TaNb2VN4 (P3m1), neutral Nb vacancy (site 2 of 2), 32-atom cell, from the pure elements
functional: r2SCAN meta-GGA
defect formation enthalpy ΔHf: 3.92 eV

Mg2SbPO6 (No. 63)
functional: SOGGA11
volume per atom: 13.6 Å³/atom

YOCl (No. 166), S on the O site (SO), substitution level 1/8
functional: HSE06+D3
calculated largest Eg near the Fermi energy: 4.743 eV
calculated ε(lowest unoccupied) − ε(highest occupied): 4.743 eV

ZrNi2Si2 (No. 139), Sn on the Ni site (SnNi), substitution level 1/10
functional: PET-OMat-S (machine-learned potential)
substitutional energy: 2.99 eV